Relaxed structures from a DFT study of a Si vacancy near the interface of HfO2/SiO2 on Si(001)

They can include metastable forms and reference structures, such as a clean host or a free molecule. Learned potentials proposed many of the starting structures, and made any amorphous part.

A periodic cell (H4Hf33O130Si121, charge -1, net moment 1 μB), relaxed in r2SCAN:
288
Lattice="10.8885 0 0 0 10.8885 0 1.0762 -0.3654 37.9438" pbc="T T T"
O 2.856 2.738 0.109
O 8.321 8.118 0.163
Si 9.462 9.277 0.249
Si 4.036 3.863 0.273
Si 1.596 1.743 0.409
Si 2.005 7.059 0.367
Si 4.103 9.396 0.407
Si 7.203 6.981 0.485
Si 7.51 1.809 0.559
Si 9.182 3.589 0.594
Si 0.243 8.158 1.531
Si 2.829 0.062 1.606
Si 5.673 2.792 1.641
Si 8.484 0.029 1.699
Si 3.033 5.471 1.706
Si 5.635 8.206 1.73
Si 0.105 2.777 1.841
Si 8.309 5.396 1.788
Si 4.272 1.393 2.971
Si 9.785 6.807 2.99
Si 1.529 9.541 2.99
Si 7.035 9.587 3.035
Si 1.565 4.17 3.06
Si 4.346 6.812 3.116
Si 9.783 1.305 3.179
Si 6.925 4.114 3.151
Si 5.634 0.041 4.377
Si 8.35 2.716 4.432
Si 2.926 2.751 4.375
Si 0.221 5.503 4.43
Si 2.913 8.195 4.374
Si 8.405 8.184 4.362
Si 0.251 -0.041 4.484
Si 5.646 5.48 4.53
Si 4.283 9.552 5.747
Si 1.593 1.383 5.783
Si 6.989 1.372 5.783
Si 4.25 4.096 5.801
Si 9.739 4.105 5.761
Si 1.569 6.858 5.781
Si 7.059 6.858 5.797
Si 9.736 9.511 5.798
Si 2.936 0.014 7.139
Si 8.37 0.007 7.133
Si 5.64 2.741 7.132
Si 11.089 2.739 7.138
Si 2.906 5.486 7.143
Si 8.41 5.477 7.143
Si 5.662 8.216 7.134
Si 0.207 8.171 7.171
Si 4.297 1.369 8.485
Si 9.711 1.377 8.512
Si 1.553 4.124 8.497
Si 7.018 4.116 8.462
Si 4.292 6.839 8.489
Si 1.564 9.54 8.515
Si 7.028 9.56 8.522
Si 9.749 6.823 8.551
Si 2.975 2.784 9.816
Si 5.656 5.456 9.829
Si 11.075 0.005 9.87
Si 5.681 0.064 9.869
Si 8.294 2.728 9.87
Si 11.091 5.442 9.909
Si 2.957 8.197 9.882
Si 8.362 8.183 9.906
Si 1.626 1.384 11.114
Si 4.526 3.926 11.19
Si 9.659 4.082 11.217
Si 1.63 6.782 11.232
Si 6.993 6.788 11.242
Si 4.36 9.571 11.219
Si 6.771 1.587 11.306
Si 9.661 9.597 11.285
Si 11.076 2.66 12.43
Si 3.103 0.187 12.497
Si 3.101 5.384 12.575
Si 8.256 5.369 12.637
Si 5.687 8.183 12.628
Si 11.114 8.185 12.602
Si 8.199 0.103 12.707
Si 1.582 4.014 13.707
Si 1.718 9.633 13.723
Si 9.78 1.348 13.929
Si 9.718 6.781 13.914
Si 4.539 1.435 13.996
Si 4.28 6.877 14.031
Si 6.896 3.963 14.069
Si 6.981 9.504 14.162
Si 0.585 0.191 15.143
Si 2.707 2.481 15.055
Si 10.975 5.18 15.056
Si 8.735 3.005 15.2
Si 3.28 8.739 15.212
Si 5.887 5.732 15.309
Si 5.063 10.393 15.283
Si 8.246 7.846 15.442
O 1.605 1.386 15.602
O 9.897 4.085 15.703
O 7.059 6.78 15.775
H 0.865 5.832 16.137
O 3.062 3.337 16.408
O 8.229 2.199 16.546
O 11.211 10.256 16.553
O 5.125 5.42 16.731
O 2.473 8.615 16.683
H 5.38 10.684 16.715
O 8.912 8.11 16.945
Si 1.287 9.36 17.516
Si 2.598 3.391 17.945
O 6.481 3.55 17.924
Si 7.875 2.732 18.018
O 10.04 5.932 17.997
O 1.075 3.987 18.095
Si 5.314 4.653 18.119
Si 9.785 7.523 18.181
O 11.215 8.275 18.246
O 9.224 3.497 18.549
O 2.685 1.91 18.574
O 3.829 4.216 18.647
Si 10.51 4.514 18.641
O 1.98 10.259 18.683
O 7.471 1.515 18.986
O 5.941 5.58 19.304
Si 2.071 0.761 19.502
O 9.002 7.749 19.629
O 0.566 1.274 19.88
O 6.67 10.083 19.99
O 10.736 4.774 20.221
Si 7.539 0.556 20.259
O 9.13 0.251 20.468
Si 6.379 5.189 20.808
O 2.926 0.589 20.868
Si 10.4 1.036 21.05
O 7.825 4.543 21.105
Si 9.195 7.995 21.218
Hf 5.998 8.8 21.299
O 5.281 4.154 21.447
O 6.368 6.661 21.521
O 10.355 8.962 21.605
O 7.076 1.221 21.653
O 3.251 5.764 21.669
Hf 9.724 4.474 21.81
O 10.04 2.422 21.898
O 4.147 8.239 21.901
O 9.325 6.587 22.084
O 7.849 8.567 22.051
O 2.838 3.152 22.17
Si 3.883 4.369 22.192
O 1.547 7.703 22.155
O 11.066 0.291 22.333
Si 3.01 7.19 22.374
O 5.4 10.275 22.574
Hf 3.136 1.04 22.771
O 11.287 4.82 23.149
Hf 0.691 9.243 23.125
Hf 7.578 6.632 23.323
O 2.586 9.963 23.291
Hf 6.574 0.854 23.529
O 4.893 1.956 23.577
O 1.591 1.821 23.743
O 6.465 5.007 23.827
Hf 10.434 1.55 23.946
O 3.836 4.601 23.853
O 8.408 1.987 24.008
O 8.855 4.871 23.958
O 5.877 7.613 24.05
O 3.339 7.208 24.051
Hf 4.44 9.194 24.119
Hf 1.841 3.834 24.173
Hf 10.424 6.041 24.727
O 11.457 7.837 24.663
O 10.628 10.612 24.73
O 8.72 7.457 24.785
O 6.217 10.15 24.892
Hf 7.503 3.611 25.011
Hf 5.035 5.926 24.986
O 3.714 0.34 25.065
O 10.993 3.076 25.259
O 6.575 1.676 25.542
O 1.372 5.487 25.468
Hf 4.535 2.203 25.71
O 2.712 3.018 25.903
O 5.584 4.014 25.939
Hf 2.151 7.323 26.008
O 3.711 8.776 26.028
O 6.692 6.28 26.33
O 3.753 6.026 26.509
O 8.599 9.776 26.52
O 9.782 6.003 26.605
Hf 6.816 -0.235 26.751
O 1.451 0.78 26.849
Hf 8.292 7.591 26.777
Hf 10.519 10.428 26.784
O 7.991 3.763 26.907
O 1.276 9.127 26.867
Hf 3.019 10.479 26.9
O 9.919 1.458 27.037
Hf 0.934 2.72 27.154
O 4.685 0.903 27.353
O 6.486 8.829 27.556
Hf 6.503 4.921 27.892
O 9.968 7.952 28.016
O 1.94 6.911 28.069
O 7.26 1.141 28.19
O 10.385 3.92 28.2
O 2.232 3.8 28.319
Hf 8.871 2.502 28.376
O 4.896 3.683 28.465
Hf 3.374 5.478 28.493
O 8.018 6.177 28.549
Hf 9.95 5.862 28.745
O 5.218 6.4 28.848
O 2.768 9.726 28.866
O 10.614 10.34 28.87
Hf 0.829 8.519 28.973
Hf 5.589 1.886 29.201
O 0.918 1.874 29.346
O 7.292 3.475 29.403
Hf 5.755 8.34 29.385
O 5.402 10.498 29.663
O 3.718 1.516 29.894
O 11.063 6.943 30.108
Hf 2.348 2.979 30.199
O 9.273 1.887 30.27
O 2.895 5.121 30.379
O 7.371 8.214 30.363
Hf 3.596 10.373 30.52
Hf 10.892 0.496 30.581
O 9.53 4.672 30.735
O 4.396 8.481 30.887
O 0.915 9.368 30.881
O 5.842 2.509 31.235
Hf 7.92 3.252 31.393
O 1.934 0.863 31.601
O 1.046 3.693 31.652
Si 7.703 8.409 31.933
Si 10.568 4.51 31.955
O 3.494 3.387 32.066
O 7.063 4.935 32.069
Hf 11.157 7.875 32.137
O 9.164 7.846 32.189
O 9.872 0.098 32.271
O 2.386 7.218 32.252
O 7.455 9.956 32.309
Si 4.822 2.604 32.51
Hf 2.505 5.19 32.46
O 7.799 1.71 32.618
O 11.227 5.821 32.617
O 3.197 9.843 32.696
O 6.493 7.595 32.75
Si 8.4 0.252 32.919
O 4.249 1.119 32.874
O 4.716 5.95 32.939
Si 2.734 0.481 32.991
Hf 4.046 7.959 32.956
O 9.747 3.6 33.056
Si 6.366 5.942 33.089
O 5.433 3.319 33.84
O 11.181 8.729 33.921
O 1.911 0.783 34.309
O 2.43 5.209 34.418
O 8.252 0.074 34.541
O 7.176 5.841 34.5
Si 9.969 3.446 34.722
O 3.403 7.626 34.808
O 11.495 2.888 35.053
O 8.769 2.521 35.239
O 9.244 7.474 35.224
O 3.474 2.546 35.309
O 9.627 4.923 35.268
Si 1.944 1.962 35.438
Si 5.101 2.802 35.372
Si 2.43 6.463 35.441
Si 10.74 8.148 35.355
O 6.184 1.571 35.509
Si 8.473 6.068 35.469
Si 7.798 1.249 35.556
O 11.808 6.987 35.712
O 5.433 3.813 36.605
O 10.797 9.233 36.59
O 1.854 1.275 36.899
O 2.857 5.9 36.901
O 7.854 6.001 36.966
O 8.15 0.794 37.051
H 5.824 9.603 37.136
H 10.734 3.642 37.202
O 4.098 7.896 37.863

A periodic cell (H4Hf33O130Si121), relaxed in r2SCAN:
288
Lattice="10.8885 0 0 0 10.8885 0 1.0762 -0.3654 37.9438" pbc="T T T"
O 2.852 2.732 0.161
O 8.311 8.12 0.209
Si 4.035 3.854 0.302
Si 9.461 9.269 0.274
Si 1.587 1.737 0.428
Si 1.998 7.049 0.385
Si 4.095 9.393 0.445
Si 7.195 6.975 0.502
Si 7.502 1.797 0.584
Si 9.171 3.58 0.625
Si 2.814 0.055 1.639
Si 0.235 8.145 1.565
Si 8.478 0.019 1.733
Si 5.667 2.777 1.684
Si 3.02 5.463 1.737
Si 8.296 5.39 1.815
Si 5.626 8.194 1.762
Si 0.093 2.764 1.87
Si 4.249 1.381 3.011
Si 9.77 6.797 3.026
Si 1.52 9.532 3.028
Si 1.549 4.159 3.094
Si 7.022 9.574 3.071
Si 9.776 1.298 3.218
Si 6.927 4.106 3.189
Si 4.334 6.805 3.152
Si 5.618 0.033 4.412
Si 2.896 2.736 4.421
Si 2.907 8.193 4.419
Si 8.385 8.165 4.404
Si 8.355 2.713 4.482
Si 0.2 5.487 4.471
Si 0.244 10.839 4.527
Si 5.63 5.462 4.564
Si 6.966 1.379 5.811
Si 4.237 4.071 5.833
Si 9.743 4.092 5.842
Si 1.557 6.842 5.808
Si 7.041 6.827 5.846
Si 9.713 9.507 5.826
Si 4.271 9.558 5.803
Si 1.566 1.376 5.857
Si 8.344 0.021 7.146
Si 2.94 0.037 7.215
Si 5.621 2.731 7.188
Si 8.371 5.434 7.218
Si 2.892 5.453 7.165
Si 5.646 8.197 7.173
Si 11.077 8.16 7.18
Si 11.08 2.728 7.26
Si 4.259 6.807 8.505
Si 1.534 9.541 8.518
Si 7.021 9.565 8.527
Si 4.315 1.389 8.603
Si 9.606 1.383 8.598
Si 1.623 4.1 8.605
Si 6.967 4.073 8.578
Si 9.742 6.801 8.558
Si 5.661 -0.013 9.934
Si 11.045 0.019 9.854
Si 11.064 5.405 9.914
Si 5.648 5.502 9.902
Si 2.889 8.145 9.854
Si 8.39 8.223 9.874
Si 3.1 2.833 10.028
Si 8.142 2.655 10.064
Si 1.583 1.399 11.092
Si 9.619 4.067 11.223
Si 1.547 6.792 11.226
Si 7.001 6.894 11.2
Si 4.297 9.469 11.186
Si 9.701 9.576 11.279
Si 4.551 4.229 11.543
Si 6.707 1.265 11.628
Si 2.961 0.054 12.387
Si 11.042 2.652 12.434
Si 8.292 5.501 12.543
Si 5.66 8.186 12.649
Si 11.091 8.177 12.577
Si 2.951 5.561 12.682
Si 8.307 -0.079 12.79
Si 4.567 1.285 13.588
Si 1.52 4.023 13.714
Si 6.706 4.142 13.652
Si 1.651 9.586 13.732
Si 9.708 6.829 13.89
Si 9.778 1.339 13.955
Si 4.225 6.971 14.106
Si 6.993 9.429 14.221
Si 2.821 2.508 14.909
Si 8.485 2.983 14.991
Si 10.823 5.134 15.002
Si 0.628 0.217 15.141
Si 5.833 5.717 15.246
Si 3.278 8.836 15.235
Si 5.081 10.459 15.168
O 1.842 1.287 15.401
O 9.56 4.149 15.465
Si 8.222 7.775 15.468
O 7.1 6.625 15.742
H 0.649 5.707 16.159
O 3.147 3.258 16.323
O 7.897 2.324 16.366
H 5.304 0.141 16.529
O 11.275 10.369 16.592
O 5.172 5.266 16.666
O 2.51 8.702 16.708
O 8.885 8.05 16.952
Si 1.296 9.4 17.55
Si 7.82 2.698 17.942
Si 2.595 3.342 17.852
O 1.058 3.927 17.946
O 10.051 5.898 18.003
O 6.421 3.486 18.118
Si 5.284 4.627 18.133
Si 9.793 7.488 18.183
O 11.212 8.265 18.168
O 9.231 3.43 18.335
O 2.667 1.865 18.485
O 3.769 4.215 18.582
Si 10.505 4.438 18.571
O 7.573 1.393 18.842
O 1.954 10.24 18.763
O 5.874 5.623 19.276
Si 2.076 0.782 19.515
O 9.031 7.745 19.621
O 0.58 1.321 19.885
O 6.702 10.057 19.955
Si 7.568 0.536 20.204
O 10.727 4.615 20.154
O 9.155 0.247 20.466
Si 6.388 5.201 20.765
O 2.963 0.641 20.852
O 7.844 4.549 21.009
Si 10.414 1.046 21.055
Si 9.217 7.997 21.216
Hf 6.022 8.798 21.287
O 5.3 4.165 21.42
O 6.401 6.663 21.493
O 7.07 1.24 21.57
O 10.381 8.961 21.593
O 3.274 5.773 21.654
Hf 9.729 4.468 21.789
O 10.036 2.42 21.906
O 4.169 8.244 21.876
O 7.875 8.57 22.042
O 9.343 6.577 22.054
O 1.57 7.709 22.14
O 2.857 3.167 22.162
Si 3.907 4.379 22.183
O 11.092 0.297 22.326
Si 3.034 7.198 22.362
O 5.433 10.278 22.547
Hf 3.15 1.058 22.772
O 11.299 4.822 23.117
Hf 0.717 9.248 23.117
Hf 7.595 6.638 23.314
O 2.612 9.972 23.266
Hf 6.594 0.874 23.479
O 4.911 1.965 23.551
O 1.603 1.836 23.732
O 3.859 4.612 23.842
O 6.481 5.015 23.814
Hf 10.45 1.557 23.95
O 8.87 4.868 23.928
O 8.417 1.987 23.982
O 3.364 7.22 24.037
O 5.899 7.623 24.03
Hf 4.464 9.209 24.105
Hf 1.858 3.849 24.159
O 11.474 7.841 24.649
Hf 10.439 6.041 24.713
O 10.655 10.618 24.724
O 8.742 7.455 24.769
O 6.236 10.175 24.862
O 3.726 0.355 25.047
Hf 7.514 3.615 25.005
Hf 5.054 5.937 24.98
O 11.006 3.092 25.249
O 1.391 5.497 25.445
O 6.588 1.691 25.513
Hf 4.551 2.211 25.7
O 2.727 3.03 25.888
O 5.599 4.026 25.93
Hf 2.169 7.332 25.999
O 3.728 8.79 26.009
O 6.71 6.291 26.321
O 3.769 6.038 26.501
O 8.621 9.778 26.502
O 9.802 6.008 26.593
Hf 6.842 -0.225 26.726
O 1.47 0.791 26.845
Hf 8.315 7.596 26.767
Hf 10.538 10.434 26.78
O 8.005 3.77 26.898
O 1.296 9.135 26.859
Hf 3.037 10.489 26.892
O 9.935 1.466 27.024
Hf 0.952 2.731 27.147
O 4.699 0.916 27.34
O 6.503 8.85 27.547
Hf 6.52 4.931 27.888
O 9.989 7.957 28.007
O 1.951 6.915 28.059
O 7.271 1.151 28.17
O 10.399 3.927 28.195
O 2.25 3.806 28.314
Hf 8.886 2.507 28.371
O 4.914 3.695 28.462
Hf 3.392 5.486 28.49
O 8.039 6.185 28.54
Hf 9.971 5.87 28.74
O 5.235 6.415 28.84
O 2.789 9.732 28.858
O 10.633 10.347 28.866
Hf 0.847 8.526 28.97
Hf 5.604 1.892 29.199
O 0.931 1.884 29.348
O 7.309 3.481 29.399
Hf 5.772 8.358 29.38
O 5.414 10.514 29.662
O 3.732 1.527 29.892
O 11.076 6.955 30.108
Hf 2.362 2.99 30.198
O 9.281 1.887 30.265
O 2.906 5.134 30.376
O 7.384 8.229 30.364
Hf 3.606 10.382 30.519
Hf 10.906 0.504 30.579
O 9.548 4.673 30.743
O 4.416 8.495 30.89
O 0.936 9.377 30.88
O 5.86 2.513 31.24
Hf 7.936 3.258 31.391
O 1.949 0.875 31.605
O 1.066 3.705 31.66
Si 7.718 8.421 31.934
Si 10.586 4.519 31.964
O 3.517 3.403 32.065
O 7.08 4.937 32.082
Hf 11.172 7.887 32.139
O 9.181 7.86 32.191
O 9.892 0.105 32.276
O 2.404 7.231 32.258
O 7.472 9.968 32.317
Si 4.84 2.615 32.516
Hf 2.525 5.202 32.46
O 7.824 1.724 32.63
O 11.244 5.835 32.62
O 3.212 9.855 32.702
O 6.513 7.603 32.754
Si 8.42 0.262 32.925
O 4.26 1.135 32.888
O 4.732 5.961 32.943
Si 2.747 0.492 32.996
Hf 4.062 7.972 32.958
O 9.773 3.611 33.075
Si 6.382 5.952 33.094
O 5.44 3.327 33.857
O 11.191 8.73 33.936
O 1.926 0.794 34.318
O 2.445 5.215 34.423
O 7.186 5.849 34.513
O 8.273 0.083 34.551
Si 9.986 3.454 34.736
O 3.422 7.632 34.819
O 11.511 2.898 35.085
O 3.488 2.546 35.344
O 8.792 2.524 35.265
O 9.637 4.926 35.294
O 9.255 7.477 35.253
Si 5.115 2.804 35.386
Si 2.447 6.468 35.445
Si 10.754 8.147 35.369
O 6.203 1.578 35.525
Si 1.956 1.966 35.453
Si 8.482 6.071 35.482
Si 7.817 1.254 35.566
O 11.826 6.993 35.732
O 5.438 3.8 36.641
O 10.803 9.223 36.62
O 1.859 1.275 36.918
O 2.868 5.901 36.914
O 7.858 6.003 36.983
O 8.154 0.796 37.071
H 10.729 3.634 37.237
H 5.821 9.604 37.181
O 4.088 7.895 37.907

A periodic cell (H4Hf33O130Si121, charge +1, net moment 1 μB), relaxed in r2SCAN:
288
Lattice="10.8885 0 0 0 10.8885 0 1.0762 -0.3654 37.9438" pbc="T T T"
O 2.813 2.725 0.161
O 8.276 8.113 0.213
Si 4 3.842 0.278
Si 9.43 9.257 0.25
Si 1.551 1.724 0.402
Si 1.966 7.03 0.358
Si 4.062 9.381 0.413
Si 7.164 6.961 0.479
Si 7.471 1.785 0.556
Si 9.139 3.569 0.599
Si 0.201 8.126 1.538
Si 2.78 0.042 1.61
Si 8.444 0.006 1.709
Si 5.629 2.761 1.655
Si 2.988 5.448 1.716
Si 5.592 8.181 1.734
Si 0.056 2.749 1.847
Si 8.261 5.372 1.795
Si 4.212 1.365 2.98
Si 9.734 6.783 2.995
Si 1.481 9.518 2.991
Si 6.989 9.559 3.039
Si 1.513 4.144 3.062
Si 4.298 6.793 3.12
Si 9.736 1.283 3.19
Si 6.878 4.091 3.156
Si 5.581 0.013 4.381
Si 2.859 2.72 4.388
Si 8.298 2.691 4.441
Si 0.16 5.468 4.439
Si 2.866 8.178 4.381
Si 8.352 8.152 4.376
Si 5.592 5.453 4.534
Si 0.203 10.818 4.493
Si 6.931 1.347 5.782
Si 1.522 1.357 5.813
Si 4.199 4.058 5.795
Si 9.674 4.079 5.78
Si 1.514 6.833 5.769
Si 7.004 6.818 5.814
Si 4.23 9.534 5.76
Si 9.68 9.488 5.801
Si 8.302 -0.015 7.131
Si 5.585 2.714 7.141
Si 2.85 5.443 7.123
Si 5.612 8.187 7.144
Si 2.896 0.005 7.164
Si 10.988 2.697 7.177
Si 8.338 5.427 7.182
Si 11.043 8.141 7.162
Si 4.275 1.357 8.525
Si 1.476 4.11 8.474
Si 6.939 4.052 8.521
Si 4.214 6.803 8.464
Si 9.691 6.798 8.54
Si 1.503 9.524 8.492
Si 6.979 9.54 8.525
Si 9.563 1.357 8.569
Si 10.989 -0.027 9.832
Si 2.886 2.757 9.813
Si 2.876 8.148 9.842
Si 5.632 0.005 9.909
Si 11.016 5.404 9.895
Si 5.626 5.469 9.853
Si 8.327 8.171 9.892
Si 8.133 2.67 10.026
Si 1.513 1.359 11.063
Si 4.121 4.255 11.124
Si 9.605 4.052 11.224
Si 1.51 6.8 11.195
Si 6.965 6.808 11.246
Si 4.297 9.475 11.168
Si 9.655 9.544 11.275
Si 6.712 1.308 11.574
Si 2.976 0.087 12.348
Si 11.046 2.656 12.429
Si 8.298 5.435 12.608
Si 5.677 8.196 12.633
Si 11.072 8.165 12.6
Si 2.93 5.558 12.655
Si 8.314 -0.034 12.775
Si 4.567 1.369 13.553
Si 1.534 4.03 13.699
Si 1.689 9.581 13.697
Si 9.725 6.781 13.948
Si 9.835 1.331 13.96
Si 7.027 4.12 14.097
Si 4.276 6.947 14.062
Si 7.029 9.454 14.19
Si 2.839 2.543 14.915
Si 0.687 0.201 15.125
Si 10.968 5.168 15.094
Si 5.116 10.496 15.106
Si 8.763 2.953 15.229
Si 3.318 8.831 15.196
Si 5.841 5.765 15.349
O 1.894 1.286 15.36
Si 8.252 7.817 15.493
O 9.886 4.069 15.706
O 7.057 6.755 15.802
H 0.89 5.83 16.137
O 3.162 3.282 16.326
H 5.321 0.179 16.468
O 8.228 2.152 16.542
O 11.337 10.37 16.577
O 5.08 5.432 16.739
O 2.567 8.72 16.671
O 8.948 8.086 16.951
Si 1.357 9.404 17.546
O 6.545 3.603 17.813
Si 2.644 3.332 17.878
Si 7.9 2.736 18.024
O 1.126 3.955 17.997
O 10.116 5.914 17.969
Si 5.342 4.64 18.123
Si 9.851 7.501 18.187
O 11.275 8.266 18.151
O 2.693 1.837 18.461
O 9.28 3.48 18.484
O 3.868 4.135 18.602
Si 10.574 4.485 18.625
O 2.014 10.232 18.759
O 7.433 1.569 19.009
O 5.955 5.56 19.297
Si 2.121 0.773 19.527
O 9.077 7.743 19.611
O 0.627 1.313 19.887
O 6.708 10.097 19.98
O 10.805 4.727 20.192
Si 7.571 0.571 20.266
O 9.177 0.302 20.388
Si 6.424 5.198 20.811
O 3.008 0.646 20.86
Si 10.433 1.063 21.041
O 7.878 4.55 21.052
Si 9.245 8.009 21.212
Hf 6.035 8.828 21.32
O 5.327 4.166 21.449
O 6.424 6.679 21.493
O 10.412 8.979 21.561
O 7.141 1.213 21.671
O 3.3 5.778 21.654
Hf 9.771 4.491 21.808
O 10.064 2.443 21.886
O 4.181 8.253 21.854
O 7.904 8.587 22.034
O 9.368 6.598 22.06
O 1.585 7.714 22.138
O 2.886 3.168 22.173
Si 3.927 4.387 22.198
O 11.072 0.302 22.322
Si 3.052 7.207 22.356
O 5.426 10.302 22.579
Hf 3.189 1.064 22.792
O 11.329 4.835 23.132
Hf 0.729 9.253 23.112
Hf 7.62 6.658 23.32
O 2.619 9.981 23.268
Hf 6.613 0.867 23.554
O 4.939 1.983 23.588
O 1.62 1.833 23.727
O 6.505 5.037 23.814
Hf 10.465 1.56 23.948
O 3.872 4.628 23.852
O 8.895 4.882 23.928
O 8.441 2.004 24.01
O 3.382 7.236 24.033
O 5.915 7.644 24.017
Hf 4.466 9.219 24.125
Hf 1.878 3.848 24.171
O 11.492 7.846 24.645
Hf 10.458 6.049 24.727
O 10.664 10.621 24.721
O 8.76 7.468 24.778
O 6.244 10.165 24.898
Hf 7.537 3.63 25.007
Hf 5.073 5.953 24.978
O 3.741 0.359 25.051
O 11.025 3.094 25.249
O 1.408 5.499 25.459
O 6.612 1.692 25.553
Hf 4.572 2.223 25.728
O 2.743 3.028 25.895
O 5.618 4.036 25.92
Hf 2.182 7.336 26.003
O 3.74 8.793 26.024
O 6.721 6.296 26.319
O 3.786 6.044 26.5
O 8.628 9.783 26.516
O 9.812 6.008 26.599
Hf 6.846 -0.232 26.764
O 1.476 0.794 26.843
Hf 8.322 7.601 26.777
Hf 10.545 10.441 26.778
O 8.019 3.775 26.903
O 1.301 9.136 26.86
Hf 3.041 10.493 26.899
O 9.942 1.472 27.027
Hf 0.954 2.732 27.148
O 4.711 0.904 27.351
O 6.52 8.83 27.56
Hf 6.526 4.93 27.882
O 9.992 7.953 28.016
O 1.961 6.916 28.062
O 7.284 1.144 28.197
O 10.407 3.927 28.201
O 2.256 3.8 28.314
Hf 8.893 2.51 28.375
O 4.92 3.675 28.434
Hf 3.393 5.482 28.482
O 8.041 6.184 28.54
Hf 9.972 5.867 28.744
O 5.237 6.398 28.843
O 2.787 9.733 28.86
O 10.635 10.346 28.863
Hf 0.85 8.525 28.969
Hf 5.609 1.891 29.199
O 0.93 1.878 29.343
O 7.307 3.48 29.399
Hf 5.773 8.338 29.384
O 5.418 10.496 29.657
O 3.737 1.521 29.895
O 11.081 6.95 30.112
Hf 2.361 2.98 30.194
O 9.285 1.892 30.272
O 2.914 5.126 30.372
O 7.384 8.207 30.368
Hf 3.615 10.375 30.515
Hf 10.904 0.5 30.576
O 9.539 4.676 30.739
O 4.412 8.483 30.891
O 0.928 9.374 30.88
O 5.856 2.512 31.239
Hf 7.932 3.254 31.387
O 1.947 0.871 31.599
O 1.058 3.704 31.649
Si 7.711 8.412 31.936
Si 10.579 4.517 31.956
O 3.504 3.393 32.065
O 7.071 4.933 32.075
Hf 11.163 7.88 32.127
O 9.172 7.851 32.203
O 9.884 0.097 32.271
O 2.393 7.227 32.255
O 7.461 9.96 32.307
Hf 2.516 5.198 32.444
Si 4.83 2.609 32.507
O 7.814 1.718 32.63
O 11.235 5.828 32.621
O 3.21 9.849 32.699
O 6.501 7.598 32.757
Si 8.411 0.254 32.912
O 4.255 1.131 32.892
O 4.718 5.953 32.936
Si 2.743 0.486 32.986
Hf 4.054 7.965 32.951
O 9.761 3.604 33.064
Si 6.368 5.945 33.083
O 5.427 3.325 33.851
O 11.187 8.722 33.931
O 1.912 0.785 34.306
O 2.428 5.199 34.413
O 8.26 0.07 34.54
O 7.169 5.836 34.505
Si 9.969 3.444 34.72
O 3.41 7.618 34.818
O 11.492 2.89 35.078
O 3.47 2.535 35.344
O 8.777 2.516 35.262
O 9.623 4.914 35.288
O 9.242 7.465 35.252
Si 1.936 1.958 35.431
Si 5.096 2.795 35.368
Si 2.431 6.454 35.426
Si 10.742 8.133 35.353
Si 7.798 1.245 35.543
O 6.185 1.572 35.519
Si 8.467 6.058 35.463
O 11.814 6.985 35.738
O 5.413 3.791 36.63
O 10.778 9.212 36.609
O 1.828 1.263 36.9
O 2.848 5.875 36.899
O 7.838 5.986 36.967
O 8.128 0.779 37.053
H 10.707 3.633 37.22
H 5.787 9.592 37.15
O 4.051 7.883 37.897
